Simulation summary

At the SevenNet-0 (machine-learned potential) level, Ca3Sn2PbSe6 [C2/m] shows a bulk modulus of 46 GPa.